DFT results

Task: estimate the DFT (LDA) result for n-butane (C4H10) ((001) biaxial strain, ε = -2.4%).
Answer: computed smallest direct gap 6.518 eV

Q: What does DFT-r2SCAN give for rhombohedral cesium tribromide [R-3m, rhombohedral]?
A: The volume is 59.2 Å³/atom.

Task: estimate the MS2 result for TiNb2Si2C5 [P3m1] (on the lattice of ZrNb2Si2C5).
Answer: density of states within about 0.2 eV of the Fermi level 0.375 states/eV per atom

Q: What does DFT-PBEsol give for Ga4AlInN6 [Cmmm] (-0.8% uniaxial strain along [001]) (remark: doubtful: the gap is so narrow that the bands may be crossed or inverted)?
A: The computed band gap is 0.09 eV.